Calculated properties

r²SCAN predicts that Cs2Mg(H2P2O7)2·2H2O in No. 2 has a high-frequency dielectric constant of 2.31, an ionic part of the relative permittivity of 3.15, an index of refraction (n) of 1.52, a refractive index anisotropy (Δn) of 0.037, an electronic zero-frequency reflectivity R(0) of 0.043 and an electronic polarizability of 28.3 Å³ per formula unit.
HSE06 + spin-orbit coupling gives holes in xenotime-type ScAsO4 a thermoelectric power (TEP) at room temperature with doping of 1e+18 per cubic centimetre of 695 μV K⁻¹, a thermoelectric power (TEP) at room temperature with doping of 1e+19 per cubic centimetre of 498 μV K⁻¹, a thermoelectric power (TEP) at room temperature with doping of 1e+20 per cubic centimetre of 306 μV K⁻¹ and a thermoelectric power (TEP) at room temperature with doping of 1e+21 per cubic centimetre of 147 μV K⁻¹.